Simulation summary

[r2SCAN+rVV10] S vacancy near the interface of amorphous HfO2 on monolayer MoS2, interface 1, 1.5 Å into the single-layer MoS2, bonded to 3 Mo (remark: one site in one model; a nearby site is lower; a lower state of another sort isn't counted; a broken-symmetry spin state; the same calculation in HSE06 missed its lab check): effective correlation energy U (charge -1) = 0.52 eV, effective correlation energy U (charge -2) = 0.68 eV
[TASK] a Si vacancy near the interface of Al2O3 on Si(001), 8.6 Å into the Si from interface 1, the upper (001) face of Si against Al2O3, at a site bonded to 4 Si (remark: one site in one model; a nearby site is lower; a lower state of another sort isn't counted; the same calculation in HSE06 missed its lab check): effective correlation energy U (charge +1) = 0.50 eV
[HISS] Fe interstitial near the SiO2/Si(001) interface (model 2), 1.5 Å from interface 1 into the Si, q = +2: bonded to 4 O, q = -2: bonded to 6 Si (remark: one site in one model; includes a wider rearrangement of the stack; the defect moves or rebonds away from this site; a charge may be bound only by the small cell; its depth differs with its charge): effective correlation energy U (charge +1) = 1.45 eV
[HISS] H_i near the SiO2/Si-strained Si0.5Ge0.5(001) interface, z = 1.1 Å into a-SiO2 (z = 0 at interface 2), nearest bonded atoms 2 Si at q = +1 and 1 Si at q = -1 (remark: one site in one model; its rebonding leaves an atom further out short of a bond; its depth differs with its charge; the same calculation in HSE06 missed its lab check): effective correlation energy U (charge 0) = 0.18 eV
[TASK] interstitial O near the interfaces of the Si(110)/SiO2/HfO2 stack, 1.6 Å into the amorphous HfO2 from interface 3, the second interface of SiO2 with HfO2, bonded to 2 Hf + 1 O at charge 0, bonded to 3 Hf at charge -2 (remark: one site in one model; the defect moves or rebonds away from this site; its depth differs with its charge; the same calculation in HSE06 missed its lab check): effective correlation energy U (charge -1) = -0.68 eV
[r²SCAN] gallium vacancy near the interface of Al2O3 with the As-terminated (001) surface of In0.5Ga0.5As, d = 5.4 Å from interface 2 into In0.5Ga0.5As, bottom As-terminated (001) face of In0.5Ga0.5As facing Al2O3, 4-fold As coordination (remark: one site in one model; the defect moves or rebonds away from this site; includes a wider rearrangement of the stack; not converged with the cell's size; the same calculation in HSE06 missed its lab check): effective correlation energy U (charge 0) = -0.30 eV
[HSE06] interstitial C near the a-SiO2/a-InGaZnO4 interface, d = 1.4 Å into a-InGaZnO4 (interface 2), coordination 1 Ga + 2 O for charge +2 and 2 O + 1 Zn for charge 0 (remark: one site in one model; includes a wider rearrangement of the stack; the defect moves or rebonds away from this site; not converged with the cell's size; this method missed its lab check): effective correlation energy U (charge +1) = -1.67 eV
[r²SCAN] Si vacancy near the SiO2/relaxed Si0.75Ge0.25(001) interface, d_int = 7.9 Å in Si0.75Ge0.25 (interface #1), 1NN shell: 1 Ge, 3 Si (remark: one site in one model; a nearby site is lower; a lower state of another sort isn't counted; the defect moves or rebonds away from this site; the same calculation in HSE06 missed its lab check): effective correlation energy U (charge -2) = 0.65 eV